Calculated properties

DFT-HSE06 gives the Zn vacancy neighboring Zn-site Si in wurtzite zinc(II) oxide (P6$_3$mc) (charge +2, spin 1, about Cs symmetry, nucleus: Zn with 4 O at 1.94 to 2.00 Å, 2.0 Å from the atom with the most spin, mean of 2 alike, the lower in isotropic coupling's size of 2 such) (remark: the isotropic part lacks core polarization) an isotropic hyperfine coupling constant of ⁶⁷Zn of -9.68 MHz and an axial hyperfine parameter b(⁶⁷Zn) (where A∥ = a + 2b) of -0.93 MHz.